First-principles data

## Mg4PAsI2 (P2/m)
PBEsol results
remark: doubtful
mean electron mass: 0.25 electron masses

## ordered In0.4Al0.6As0.4Sb0.6 (R3m)
HSE06 results
remark: doubtful: the gap is so narrow that the bands may be inverted
mean electron mass: 0.06 electron masses

## In5As3S3 (Pmm2)
PBEsol results
remark: doubtful: the gap is so narrow that the bands may be inverted
mean electron mass: 0.06 electron masses

## LaAlCl6 (Fm-3m)
AM05 results
remark: doubtful
mean electron mass: 1.32 electron masses

## NaSr2AgCl6 (R3)
r²SCAN results
mean electron mass: 0.46 electron masses

## NbAlO4 (I41md)
r2SCAN+rVV10 results
mean electron mass: 1.99 electron masses

## PbSn3Ba2O6 (P1)
r²SCAN results
remark: doubtful
mean electron mass: 0.65 electron masses

## Au2BeSiS4 (I-4)
PBEsol results
mean electron mass: 0.18 electron masses

## SnCaNa2STe3 (Cm)
vdW-DF results
mean electron mass: 0.44 electron masses

## HgAsAlSeTe3 (P1)
HSEsol results
remark: doubtful
mean electron mass: 0.52 electron masses

## ordered Sc0.25Ga0.5Al0.25N (P3m1)
OFR2 results
mean electron mass: 0.23 electron masses

## CuCs3F6 (P-1)
LDA+U results
remark: doubtful
mean electron mass: 2.27 electron masses

## ordered YCuSnSe2.5S0.5 (P1)
PBEsol results
remark: doubtful: the cells may differ in a second way, such as a distortion that only some of them made, so their differences needn't come from the stated change
mean electron mass: 0.48 electron masses

## InCaSCl (R3m)
LDA results
mean electron mass: 0.99 electron masses

## GaCd2AgTe4 (I-42m)
mBJ results
mean electron mass: 0.14 electron masses

## ZnCsSbBr6 (P312)
r2SCAN+D3(BJ) results
remark: doubtful
mean electron mass: 1.53 electron masses